Computed values

formula, symmetry, system, method, result
MgGa2GeN4, Pmn21, -, r2SCAN+rVV10, bulk modulus 183 GPa
tetragonal BaHfN₂, P4/nmm, -, PBEsol, density 8.15 g/cm³; energy above competing phases -98 meV/atom
orthorhombic Ca₇Ga₃N₂, Cmmm, (110) face, r2SCAN, surface energy 0.7 J/m²
orthorhombic HfFeAl, Amm2, (100) face, r2SCAN, adsorption energy of F by r2SCAN -2.071 eV
trigonal Ba₃La₂Ti₂Nb₂O₁₅, P3̄m1, -, r2SCAN, formation energy -3.4 eV per atom
monoclinic Ni₂Ge₃O₈, C2/m, (100) face, r2SCAN, surface energy 0.6 J/m²
In5Bi2, C2/m, -, r2SCAN, density 7.95 g/cm³; energy above competing phases 93 meV/atom; cohesive energy 2.32 eV/atom; states at Fermi level 0.44 per eV per atom
Cd11Pd(CN2)12, C2/m, -, B3LYP, calculated band gap 2.3 eV